First-principles data

gas-phase reaction Ru(acac)2(cod) → Ru(acac)(cod) + acac, acac: acetylacetonato, cod: 1,5-cyclooctadiene by PBE0-D3(BJ) => shortest Ru-O distance to the leaving ligand in the reactant 2.059 Å, longest Ru-O distance to the leaving ligand in the reactant 2.073 Å, total Wiberg-Mayer bond order to the leaving ligand 0.77, Bader charge on the leaving ligand in the reactant -0.62 e, electronic dissociation energy to unrelaxed fragments 444 kJ/mol